| Formula | Space group | Case | Method | Remark | Result |
|---|---|---|---|---|---|
| Cu7Ge | Fm-3m | +2.25% shear strain between [110] and [001] | r²SCAN | - | mean nearest-neighbor separation 2.540 Å; d_min(Ge–first shell) 2.540 Å; maximum first-shell Ge–neighbour separation r_max 2.581 Å |
| Ca4 S1 Se3 | P4/mmm | on the lattice of Sr4SSe3 | r²SCAN | - | mean nearest-neighbor separation 3.052 Å; mean Ca-site bond distance (CN = 6) 3.112 Å |
| Cl4 Fr2 Sn1 | I4/mmm | on the lattice of Fr2GeCl4 | r²SCAN | - | mean nearest-neighbor separation 2.922 Å; mean Sn-site bond distance (CN = 6) 2.711 Å |
| As1 O5 V1 | P4/nmm | - | HSE06+D3 | doubtful: two programs disagree under rVV10 | mean nearest-neighbor separation 1.650 Å; lattice constant c 4.410 Å |
| Li2 O4 Rb1 V1 | I-42m | on the lattice of KLi2VO4 | r²SCAN | - | mean nearest-neighbor separation 1.914 Å; mean Rb-site bond distance (CN = 4) 2.605 Å |
| Cr1 Pd3 | Pm-3m | on the lattice of CrRh3 | r²SCAN | - | mean nearest-neighbor separation 2.676 Å; mean Pd-site bond distance (CN = 12) 2.676 Å |
| β-cristobalite-type GeO2 | I-42d | - | r²SCAN | doubtful: two programs disagree under PBEsol | mean nearest-neighbor separation 1.748 Å; d_min(O–first shell) 1.748 Å; maximum first-shell O–neighbour separation r_max 1.748 Å |
| güggenite (MgCu2O3) | - | - | r²SCAN | doubtful: two programs disagree under PBEsol | mean nearest-neighbor separation 1.928 Å |
| Co2 Li1 Si1 | Fm-3m | on the lattice of MnCo2Si | r²SCAN | - | mean nearest-neighbor separation 2.418 Å; mean Li-site bond distance (CN = 8) 2.418 Å |
| zinc-blende CdS | F-43m | +6.75% shear strain between [001] and [110] | r²SCAN | - | mean nearest-neighbor separation 2.539 Å; d_min(Cd–first shell) 2.539 Å; maximum first-shell Cd–neighbour separation r_max 2.557 Å |
| Al2 As1 Ga2 Sb3 | P3m1 | +2% biaxial strain in the (11-20) plane, other dimensions held | r²SCAN | - | mean nearest-neighbor separation 2.617 Å; d_min(Al–first shell) 2.662 Å; maximum first-shell Al–neighbour separation r_max 2.725 Å |
| Al1 Au1 Ba2 | P3m1 | on the lattice of Ba2MgAu | r²SCAN | - | mean nearest-neighbor separation 2.968 Å; mean Al-site bond distance (CN = 3) 2.740 Å |
| Ag3 Au1 Se1 Te1 | R3 | +1.6% biaxial strain in the (0001) plane, other dimensions held | HSE06 | - | mean nearest-neighbor separation 2.628 Å; d_min(Ag–first shell) 2.741 Å; maximum first-shell Ag–neighbour separation r_max 3.194 Å |
| Ga1 N6 Sc2 Y3 | P3m1 | on the lattice of Y3Sc2InN6 | PBEsol | - | mean nearest-neighbor separation 2.330 Å; mean Ga-site bond distance (CN = 6) 2.261 Å |
| Pt2 Rh1 Zn1 | Cmmm | -4.5% biaxial strain in the (001) plane, other dimensions held | r²SCAN | - | mean nearest-neighbor separation 2.627 Å; d_min(Zn–first shell) 2.627 Å; maximum first-shell Zn–neighbour separation r_max 2.742 Å |
| Cu2CdSiSe4 | Pmn21 | +2% uniaxial strain along [100], other dimensions held | HSE06 | - | mean nearest-neighbor separation 2.382 Å; d_min(Si–first shell) 2.298 Å; maximum first-shell Si–neighbour separation r_max 2.304 Å |